Computed values

non-crystalline Ga-Zn oxide of metal composition Ga:Zn = 2:1, O atom (neighbours Ga at 1.89 Å (which has 4 O), Ga at 1.91 Å (4 O), Ga at 1.96 Å (4 O); 1.65 Å from the defect) at an O vacancy (charge +1; the missing O was bonded to 3 Ga; nearest metals Ga at 1.6 Å, Ga at 1.8 Å, Ga at 1.9 Å, Ga at 3.3 Å and Zn at 3.5 Å); HSE06 on r²SCAN geometries (remark: not checked against measurements; a learned potential made the glass; it may ionize in a larger cell; this form is never the stable one in HSE06); A_iso(¹⁷O) -156 MHz; principal value of A(¹⁷O) with the smallest magnitude -146 MHz; principal ¹⁷O HFCC (middle in magnitude) -147 MHz; oxygen-17 principal hyperfine parameter A of largest magnitude -176 MHz